First-principles data

One Kr atom in organosilicate glass (SiCOH) with two methyl groups to three Si (modelled as Si27C18O45H54) (at one cell's bottleneck, centred 1.78 Å from the nearest atom of the undisturbed glass, closest contact Kr to H 2.72 Å) was studied in r²SCAN+rVV10 (remark: the glass is a bond-switching model; one of the path's saddles is unconfirmed, so the barrier may be too low), where its jump length across the barrier equals 6.8 Å, its max. net displacement of a matrix atom in the diffusion jump equals 2.0 Å, its single-jump E_a from the less stable side (coarser settings) equals 0.29 eV and its single-hop migration barrier from the deeper site (coarser settings) equals 0.50 eV.

Within ωB97M-V//r²SCAN+rVV10, CO adsorbate on a hydroxylated Y2O3(111) surface (bixbyite structure) with a bridging OH coverage of 3.1 per nm² (coverage 0.52 per nm², intact) (remark: not checked against measurements) is found to have an adsorption energy (negative if bound) of -0.32 eV.

Within transition-state theory on HSE06-D3(BJ)//r²SCAN+rVV10, the reaction O-H* + Hf(MeCp)2Me2 → O-Hf(MeCp)Me2* + MeCpH (Hf(MeCp)2Me2 = dimethylbis(methylcyclopentadienyl)hafnium) at a full inhibitor layer of bis(dimethylamino)dimethylsilane (bound by SiMe2(NMe2)2 + H* → SiC4H12N* + C2H7N; 1.7 per nm²), less one molecule per cell, on amorphous HfO2 surface bearing 6.7 OH groups per nm² (1.19 nm² cell, gas at 10 Pa) (remark: not checked against measurements; an unconfirmed saddle; one patch of a glass that a learned potential made; with estimated vibrations) is found to have a lg(k/s⁻¹) for the reaction starting from the adsorbed state, 250 °C of -12.1.

Within r²SCAN+rVV10, Hf0.5Zr0.5O2 doped with 12.5% Nb (cation-site basis) in the polar orthorhombic Pca2_1 phase, with 3.12% cation vacancies (cation-site basis) as charge compensation (stress-free, one quasi-random Zr14Hf13Nb4O64 cell, uniform polarization reversal with the polar and spacer layers swapping roles) (remark: this method missed its lab check; real films switch at far lower fields) is found to have an intrinsic coercive field for forward switching, from the steepest slope of the energy path of 11.1 MV/cm and an ideal coercive field from the steepest point of the switching energy profile, backward of 9.3 MV/cm.